DFT results

| formula | case | theory | remark | core-level Si 2p3/2 binding-energy shift (relative to Si bonded to 2 N and 2 C in gaseous SiMe2(NMe2)2, after adding the adsorbate-free surface's work function) [eV] | final-state (screening) part of the Si 2p3/2 shift (relative to Si bonded to 2 N and 2 C in gaseous SiMe2(NMe2)2, after adding the adsorbate-free surface's work function) [eV] |
|---|---|---|---|---|---|
| Ru(0001) with a quarter monolayer of atomic oxygen adsorbed at hcp hollows in a (2×2) arrangement | Si atom (bonded to 2 N and 2 C) of intact adsorbed SiMe2(NMe2)2, 0.99 nm⁻² coverage | r²SCAN ΔSCF on r²SCAN+rVV10 geometries | not checked against measurements; the hole is probably overscreened in this small cell | 0.33 | -1.54 |